Calculated properties

Formula	Space group	System	Method	Electron work function [eV]
(0 0 1)-oriented Fe4 Ni5 Zn1 surface	Pmmm	-	r2SCAN	4.53
(1 0 1)-oriented Ge2 La1 Ni3 surface	Imma	spin-unpolarized	r2SCAN	3.67
(3 0 1)-oriented Ag5 Ca1 In1 surface	Pnma	-	r2SCAN	3.83
(1 1 1)-oriented Al2 Co1 Mn1 surface	I4/mmm	-	r2SCAN	4.25
ZrCuSn	Pnma	(112) surface	r2SCAN	4.27
LuPd3	Pm-3m	(221) surface	r2SCAN	4.07
(1 0 3)-oriented C1 Ta1 V3 surface	Pnma	-	PBEsol	4.28
(0 1 0)-oriented Bi1 Sc1 Zr2 surface	Cmcm	-	PBEsol	3.11
(1 1 -2)-oriented monoclinic Co₄Al₁₃ surface	C2/m	spin-unpolarized	r2SCAN	4.41
(1 0 4)-oriented Co3 Pd5 surface	P4/mmm	-	RPBE	4.72
(1 1 2)-oriented Cr3 Si4 surface	I4/mmm	spin-unpolarized	r2SCAN	4.23
(1 1 4)-oriented D022 TaPd₃ surface	-	-	r2SCAN	4.52